Computed values

Compound, Space group, System, Functional, Result
antifluorite K2PtCl6, Fm-3m, "Pt vacancy, in equilibrium with the phases into which the crystal would decompose", r2SCAN+rVV10 with HSE06 band edges, defect formation energy at the valence band maximum (q = -4) 16.85 eV
wurtzite-derived CdGeN2, -, "nitrogen-on-germanium antisite defect (NGe), in equilibrium with the competing phases the host would decompose into", r2SCAN with HSE06 band edges, defect formation energy at the valence band maximum (q = 0) 6.76 eV; defect formation energy at the valence band maximum (q = -1) 9.84 eV